Simulation summary

Formula & Method & Largest site-resolved magnetic moment [Bohr magnetons] & Saturation magnetic polarisation J$_{s}$ [T] & abs(P(E$_{F}$)) [%] & Ferromagnetic stabilization energy relative to the lowest competing magnetic order [meV per magnetic atom] \\
\hline
orthorhombic VIr & r²SCAN & 0.23 & 0.00 & 0.0 & 0.0 \\